Crystal	System	Theory	Distance from the Pt atom to its nearest neighbour, O (charge 0) [Å]	Displacement of the Pt atom from the lattice site (charge 0) [Å]	Distance from the Pt atom to its nearest neighbour, O (charge -1) [Å]	Displacement of the Pt atom from the lattice site (charge -1) [Å]	Distance from the Pt atom to its nearest neighbour, O (charge -2) [Å]	Displacement of the Pt atom from the lattice site (charge -2) [Å]
rhombohedral TiBaO3	Pt-for-Ti substitution (Pt_Ti)	DD-RSH-CAM	2.00	0.19	2.03	0.17	2.04	0.14